Computed values

isolated Cu adatom on Al(111) with 25% Si in the top layer
functional: r²SCAN+rVV10
remark: the added element's arrangement is assumed
shortest distance to an Al atom at the transition state of the lowest-barrier hop: 2.32 Å
vertical distance above the clean surface's outermost atom at the saddle of the minimum-barrier hop: 1.56 Å
magnitude of the adatom's Hirshfeld spin moment at the transition state of the lowest-barrier hop: 0.00 μ_B